First-principles data

When ruthenium interstitial at the extrinsic Frank partial in cubic Si (space group Fd-3m, No. 227) (Burgers vector 1/3⟨111⟩, line along ⟨110⟩, fault plane (111), core structure: 5/7 ring, with every atom fourfold, one defect per 15.4 Å of line) is calculated with DFT-r2SCAN, the Ru nearest-neighbour distance at the dislocation core (q = 0) is 2.32 Å, the Löwdin Q(Ru), core site, charge state 0 is 0.10 e, the separation between the most favourable binding site and the centre of the dislocation core in charge state 0 is 1.7 Å and the excess Voronoi cell volume in the defect-free core at its preferred segregation site (charge state 0) is 0.9 %.